Calculated properties

Compound  System  Method  Remark  Energy to split into adsorbed clusters of 2 and 2 atoms [eV]
Rh cluster with 4 atoms on θ-TaN(0001), the next N sites being fully occupied by NH  lowest-energy isomer identified, without surface reaction  DFT-PBEsol  the same calculation in r2SCAN+rVV10 missed its lab check; rests on an intact structure that is metastable against reacting with the surface; an idealized termination  2.72